Formula & Space group & Case & Theory & Result \\
\hline
Ta2V2AuC3 & P63/mmc & - & r²SCAN & share of sunlight that a flat surface absorbs 41 %; transmittance of daylight through a film 10 nm thick 21 %; plasmonic quality −ε1/ε2 at 633 nm 0.06; reflectance at 633 nm 58 %; mean ε2 of the transitions between bands from 800 to 2500 nm 48.0; mean absorption of a small sphere in water from 700 to 1350 nm 3.6 μm² per μm³ \\
Cu$_3$YO$_4$ & Pm-3n & - & r²SCAN & share of sunlight that a flat surface absorbs 72 %; transmittance of daylight through a film 10 nm thick 78 %; plasmonic quality −ε1/ε2 at 633 nm 0.00; reflectance at 633 nm 11 %; redness a* less yellowness b* 3.9 \\
B2 CoGa & Pm-3m & - & r²SCAN & share of sunlight that a flat surface absorbs 48 %; transmittance of daylight through a film 10 nm thick 30 %; plasmonic quality −ε1/ε2 at 250 nm 0.00; reflectance at 250 nm 39 % \\
RhCr$_3$N & Pm-3m & - & r²SCAN & share of sunlight that a flat surface absorbs 41 %; transmittance of daylight through a film 10 nm thick 21 %; plasmonic quality −ε1/ε2 at 633 nm 0.10; reflectance at 633 nm 59 %; redness a* less yellowness b* -2.5 \\
TiV2N & P4/nmm & - & r²SCAN & share of sunlight that a flat surface absorbs 41 %; transmittance of daylight through a film 200 nm thick 0.00 %; plasmonic quality −ε1/ε2 at 555 nm 0.01; reflectance at 555 nm 54 % \\
BiGa$_4$Sb$_3$ & P-43m & wavelength: 250, thickness: 10 & GGA-PBEsol & share of sunlight that a flat surface absorbs 53 %; transmittance of daylight through a film 10 nm thick 30 %; width of the hyperbolic range of photon energy 0.00 eV; contrast of the reflectance between polarisations at 250 nm 0 points \\
Bi$_2$CoTi$_4$ & I4/mcm & - & r²SCAN & share of sunlight that a flat surface absorbs 46 %; transmittance of daylight through a film 200 nm thick 0.00 %; plasmonic quality −ε1/ε2 at 555 nm 0.00; reflectance at 555 nm 49 % \\
SnCo$_2$Sc & Fm-3m & - & r²SCAN & share of sunlight that a flat surface absorbs 51 %; transmittance of daylight through a film 200 nm thick 0.00 %; plasmonic quality −ε1/ε2 at 555 nm 0.00; reflectance at 555 nm 45 % \\
Al$_4$Pt$_2$Co & R-3m & - & r²SCAN & share of sunlight that a flat surface absorbs 41 %; transmittance of daylight through a film 10 nm thick 28 %; plasmonic quality −ε1/ε2 at 633 nm 0.39; reflectance at 633 nm 61 %; mean ε2 of the transitions between bands from 800 to 2500 nm 36.6; mean absorption of a small sphere in water from 700 to 1350 nm 4.6 μm² per μm³ \\
In$_3$MgSc$_5$ & P6$_3$/mcm & - & r²SCAN & share of sunlight that a flat surface absorbs 46 %; transmittance of daylight through a film 10 nm thick 31 %; plasmonic quality −ε1/ε2 at 633 nm 0.06; reflectance at 633 nm 51 %; mean ε2 of the transitions between bands from 800 to 2500 nm 34.8; mean absorption of a small sphere in water from 700 to 1350 nm 5.6 μm² per μm³ \\
CaCuP & P63/mmc & wavelength: 827, thickness: 10 & r²SCAN & share of sunlight that a flat surface absorbs 60 %; transmittance of daylight through a film 10 nm thick 22 %; width of the hyperbolic range of photon energy 0.00 eV; contrast of the reflectance between polarisations at 827 nm 3 points \\
AlMnRh$_2$ & Fm-3m & - & r²SCAN & share of sunlight that a flat surface absorbs 45 %; transmittance of daylight through a film 10 nm thick 24 %; plasmonic quality −ε1/ε2 at 633 nm 0.00; reflectance at 633 nm 51 %; mean ε2 of the transitions between bands from 800 to 2500 nm 27.7; mean absorption of a small sphere in water from 700 to 1350 nm 5.4 μm² per μm³ \\
TiCo3Ga2 & P-3m1 & - & r²SCAN & share of sunlight that a flat surface absorbs 49 %; transmittance of daylight through a film 200 nm thick 0.00 %; plasmonic quality −ε1/ε2 at 555 nm 0.00; reflectance at 555 nm 48 % \\
Rh$_6$Ba$_5$O$_{18}$ & Im-3 & - & r²SCAN & share of sunlight that a flat surface absorbs 73 %; transmittance of daylight through a film 10 nm thick 74 %; plasmonic quality −ε1/ε2 at 633 nm 0.00; reflectance at 633 nm 16 %; mean ε2 of the transitions between bands from 800 to 2500 nm 12.0; mean absorption of a small sphere in water from 700 to 1350 nm 12.6 μm² per μm³ \\